Computed values

| Formula | Space group | System | Functional | Remark | Result |
|---|---|---|---|---|---|
| Mo3WO12 | Cm | -1.2% biaxial strain in the (001) plane | vdW-DF | - | calculated bandgap 0.70 eV |
| SrHg₂Si₂ | I4/mmm | - | rev-vdW-DF2 | - | density of states N(E) averaged over approximately E_F ± 0.2 eV 0.364 states/eV per atom |
| Mg2La2Pd | I4/mmm | on the lattice of Mg2Sc2Pd | r2SCAN | - | ⟨d_NN⟩ 2.890 Å; average nearest-neighbor distance at the 13-coordinate La site 3.216 Å |
| La2Co2Al | Immm | - | PBEsol | - | θ_D from elastic constants 160.5 K |
| TiBr₂ | R3m | - | HSE06+D3 | - | calculated bandgap 1.07 eV |
| Ga₄NPAs₂ | P-42m | - | r2SCAN | - | E_f -0.32 eV per atom |
| Pd5Ge | C2/m | - | PBEsol | - | E_f -0.30 eV per atom |
| K₃LuTa₂O₈ | P-3m1 | - | r2SCAN | without LO-TO splitting | top zone-centre optical mode 921 cm-1 |
| La₂CoSn | R3m | -1.6% biaxial strain parallel to (11-20) | r2SCAN | - | perpendicular strain ε_⊥ along the (11-20) normal 1.450 % |
| ordered Zr₂In₀.₅Ga₀.₅ | C2/m | - | r2SCAN | - | density of states N(E) averaged over approximately E_F ± 0.2 eV 0.644 states/eV per atom |
| ordered AlAs₀.₅Sb₀.₅ | R3m | - | r2SCAN | - | length of lattice vector a 4.192 Å; cell length c 20.60 Å; calculated density 3.983 g/cm^3; ⟨d_NN⟩ 2.519 Å; shortest Sb–X distance (X in the first shell) 2.615 Å; first-shell Sb bond distance (max.) 2.667 Å |
| Pt₄Pd₃Si | I4/mmm | - | PBEsol | - | compression modulus 246 GPa |
| Na₃SbS₂Se₂ | Fmm2 | - | WC | doubtful: it includes the strain energy of another functional's geometry | E_f -0.75 eV per atom |
| Ba₂LuVO₆ | Fm-3m | - | r2SCAN | - | isotropic average of the lattice thermal conductivity tensor at 300 K 5.637 W/(m K); average κ_L at 300 K (isotopically pure) 5.648 W/(m K) |
| NiAuCu₂ | R3m | - | PBEsol | - | compression modulus 179 GPa |
| IrCo₄ | R-3m | - | LDA | - | density of states N(E) averaged over approximately E_F ± 0.2 eV 1.466 states/eV per atom; spin polarization ratio near the Fermi energy -33.05 %; largest atomic spin magnetic moment 1.633 μ_B |
| CsRbYInO4 | P2/m | - | r2SCAN | - | lowest Γ-point phonon frequency excluding acoustic modes (imaginary reported as negative) 58.32 cm-1; direction-averaged optical dielectric constant 3.814; n_avg (long-wavelength limit, mean over directions) 1.953 |
| RhTeS₂ | C2/m | +0.8% biaxial strain parallel to (001) | HSE06 | - | lowest Γ-point phonon frequency excluding acoustic modes (imaginary reported as negative) 20.41 cm-1 |
| HfAuAl | P63/mmc | - | r2SCAN | - | lowest Γ-point phonon frequency excluding acoustic modes (imaginary reported as negative) -90.80 cm-1 |
| IrGaS | Pmn2₁ | - | PBEsol | without LO-TO splitting | top zone-centre optical mode 428 cm-1 |
| Au₂In₂SnSb | R3m | - | PBEsol | - | density of states N(E) averaged over approximately E_F ± 0.2 eV 0.336 states/eV per atom; shear modulus (VRH average) 11.21 GPa; modulus of elasticity (Hill average) 32.05 GPa; elastic stiffness constant C11 92.34 GPa; elastic stiffness constant C12 64.07 GPa; elastic stiffness constant C13 70.16 GPa |
| Mn₅Al | P4/mmm | - | r2SCAN | doubtful | calculated density 6.362 g/cm^3; ⟨d_NN⟩ 2.555 Å; length of lattice vector a 2.988 Å; cell length c 8.819 Å; average Mn-site bond length (first coordination sphere) 2.674 Å |
| SrPd7 | Fm-3m | - | SG4 | - | volume per atom 16.0 A^3/atom |
| Y2Cu2Sn2Se5S | P1 | - | HSE06 | doubtful: the cells may differ in a second way, such as a distortion that only some of them made, so their differences needn't come from the stated change | calculated bandgap 1.61 eV |
| NiPtF6 | R-3 | +1.5% biaxial strain in the (10-10) plane, other dimensions held | PBEsol | - | calculated bandgap 0.88 eV |
| InGaAl₂P₃Sb | Cm | - | PBEsol | - | calculated bandgap 0.78 eV |
| Pt₂ZnCu₅ | I4/mmm | - | r2SCAN | - | phonon contribution to the basal-plane electrical resistivity at 300 K 3.378 μΩ cm; ρ_c (phonon-limited, 300 K) 4.179 μΩ cm; λ 0.106; electron mean free path at 300 K 37.68 nm |
| TiIrBi | F-43m | - | r2SCAN | - | E_f -0.58 eV per atom |
| IrRu7 | Fm-3m | - | r2SCAN | - | ρ(300 K) 8.7 μΩ cm |
| ScSbSe₃ | P2₁/m | - | r2SCAN+D3(BJ) | - | length of lattice vector a 6.997 Å; cell length b 3.885 Å; cell length c 9.638 Å; calculated density 5.117 g/cm^3; ⟨d_NN⟩ 2.674 Å; β (conventional cell) 90.02 deg |
| Ca2AlO4 | I4/mmm | - | r2SCAN | - | density of states N(E) averaged over approximately E_F ± 0.2 eV 0.898 states/eV per atom |
| HfTe₃ | P2₁/m | - | r2SCAN+D3(BJ) | - | E_f -0.74 eV per atom |